First-principles data

Cd2SiTe4 [I-42m] / GAM / elastic Debye temperature 150.2 K
Ca2Sc2Si2O [I4/mmm] / DFT-PBEsol / shear modulus (Hill average) 53.22 GPa / Young's modulus (Hill average) 129.1 GPa / elastic constant C11 170.7 GPa / elastic constant C12 51.49 GPa / elastic constant C13 31.19 GPa / elastic constant C33 119.6 GPa